Simulation summary

1. orthorhombic In4 Pt2 Y5 (Pbam, No. 55): r2SCAN, for the best-conducting or the mean polarisation (remark: above a zero of ε1 at 1.72 eV that is too damped to count) energy of the lowest plasmon for the best-conducting or the mean polarisation 12.77 eV
2. CuBe2BS4 (I-42m), temperature: 300, mass of: S, mass: 79.0: Boltzmann equation in the hybrid HSE06, with S's mass set to 79 mean lattice thermal conductivity at 300 K by the Boltzmann equation in HSE06, with one element's mass changed 23.00 W/(m K), lattice thermal conductivity in its best direction at 300 K by the Boltzmann equation in HSE06, with one element's mass changed 23.78 W/(m K), lattice thermal conductivity in its worst direction at 300 K by the Boltzmann equation in HSE06, with one element's mass changed 22.61 W/(m K), ratio of the best direction's lattice thermal conductivity to the worst's at 300 K by the Boltzmann equation in HSE06, with one element's mass changed 1.05, mean lattice thermal conductivity with one isotope of each element at 300 K by the Boltzmann equation in HSE06, with one element's mass changed 24.15 W/(m K), mean width of the phonons, as a share of their frequency, at 300 K by the Boltzmann equation in HSE06, with one element's mass changed 0.55 %
3. triclinic Mo3 Te4 Zn1 (P-1, No. 2): r2SCANh calculated least direct gap 1.44 eV, density 7.21 g/cm³
4. (201) orthorhombic As2 Cd1 surface (Pna2_1, No. 33): r2SCAN meta-GGA surface energy 0.49 J/m²
5. Nb5Si3 (I4/mcm), (112) surface: r2SCAN meta-GGA work function 3.66 eV
6. trigonal Ag1 B3 Hf1 Mg1 (P-3m1, No. 164), element: Ag: r2SCAN, harmonic lowest optical phonon at Γ (negative if imaginary) by r2SCAN 41 cm⁻¹, highest phonon at Γ without the LO shift by r2SCAN 860 cm⁻¹, lowest phonon among the waves that double the cell (negative if imaginary) by r2SCAN 19 cm⁻¹, most imaginary phonon (negative, or 0 if there is none) by r2SCAN 0 cm⁻¹, top of the phonon spectrum by r2SCAN 860 cm⁻¹, mean phonon frequency by r2SCAN 399 cm⁻¹
7. trigonal H2 K3 (P-3m1, No. 164): r2SCAN meta-GGA density 1.27 g/cm³, cohesive energy 1.63 eV/atom, states at Fermi level 0.159 per eV per atom
8. Y4ScRu3 (P4/mmm): r2SCAN meta-GGA density 6.60 g/cm³, energy above competing phases 147 meV/atom, cohesive energy 5.16 eV/atom, states at Fermi level 0.66 per eV per atom
9. tetragonal Ni4 Si1 (I4/m, No. 87): isotropic Eliashberg theory in r2SCAN superconducting temperature by isotropic Eliashberg theory in r2SCAN, with any correction for spin-orbit coupling 0.0 K
10. Cu4Zn3Al (Im-3m), spin-orbit: if heavy: r2SCAN meta-GGA resistivity at 300 K of a square wire 8 nm wide in r2SCAN, with any correction for spin-orbit coupling 14.6 μΩ cm
11. tetragonal Cu2 Li1 Se4 V1 (P-42m, No. 111), temperature: 300: Boltzmann equation in PET-MAD, on a structure that the potential relaxed and DFT didn't mean lattice thermal conductivity at 300 K by the Boltzmann equation in a learned potential 5.43 W/(m K), lattice thermal conductivity in its best direction at 300 K by the Boltzmann equation in a learned potential 7.07 W/(m K), lattice thermal conductivity in its worst direction at 300 K by the Boltzmann equation in a learned potential 2.16 W/(m K), ratio of the best direction's lattice thermal conductivity to the worst's at 300 K by the Boltzmann equation in a learned potential 3.27, mean lattice thermal conductivity with one isotope of each element at 300 K by the Boltzmann equation in a learned potential 5.53 W/(m K), mean width of the phonons, as a share of their frequency, at 300 K by the Boltzmann equation in a learned potential 2.00 %
12. orthorhombic perovskite ZnGeO3: r2SCAN meta-GGA net moment 0.00 μB per atom
13. cubic Hf1 N4 Zr2 (Fd-3m, No. 227): a learned potential, at 300 K with vibrations, on a structure that the potential relaxed and DFT didn't volume at 300 K with vibrations by a learned potential 13.49 Å³ per atom
14. trigonal Ag1 B3 Re2 (P-3m1, No. 164): Meep, on r2SCAN+rVV10 contrast of the mask's dense lines 96.9 %, mask's difference in best focus between two pitches 5.6 nm
15. triclinic Cu3 Ni1 S5 Si1 (P1, No. 1), wavelength: 555, thickness: 200: r2SCAN meta-GGA least plasma energy over polarisations 0.75 eV, ratio of the second-greatest to the greatest of the three principal plasma energies 0.82, reflectance at 555 nm 10 %, plasmonic quality −ε1/ε2 at 555 nm 0.00, lightness L* 40, redness a* 7
16. zinc-blende BP (F-43m, No. 216), carriers: both: a thermal average over PBEsol's bands (fitted to HSE06's, with spin-orbit coupling) holes' conductivity mass on HSE06's bands 0.440 mₑ
17. (11-20) rhombohedral Hf1 Mo1 Nb4 Ti2 surface (R-3m, No. 166): DFT (PBEsol) work function 4.53 eV
18. (110) orthorhombic As5 Ga1 surface (Pbam, No. 55): r2SCAN+rVV10 surface energy 0.39 J/m²
19. rutile HfO2: PBE0, of the electrons alone, at long wavelengths birefringence 0.116, refractive index 2.018 [experiment: HfO2 (phase not stated): refractive index = 1.95 (infrared)]
20. (10-11) hexagonal Bi2 In1 Rh3 surface (P6/mmm, No. 191): r2SCAN+rVV10 surface energy 1.18 J/m²
21. trigonal Ca2 Hg1 Mg1 S4 (P-3m1, No. 164): r2SCAN meta-GGA energy of formation -1.62 eV per atom
22. rhombohedral Ag1 La1 O2 (R-3m, No. 166): r2SCAN meta-GGA shear modulus 23 GPa, Young's modulus 64 GPa
23. cubic Ga5 La3 O12 (Ia-3d, No. 230): r2SCAN, Reuss's bound at 300 K Reuss bulk modulus at 300 K by r2SCAN 154.7 GPa
24. hexagonal Mg1 Mo2 N3 (P6_3/mmc, No. 194): DFT (PBEsol) net moment 0.00 μB per atom